* CoMnO6Te in P42nm: r²SCAN+U other spins edge below the valence band top 0.04 eV, other spins edge above the conduction band bottom 1.15 eV
* CuC12N4H8Br2 in P-1: r²SCAN+rVV10 other spins edge below the valence band top 0.51 eV, other spins edge above the conduction band bottom 0.96 eV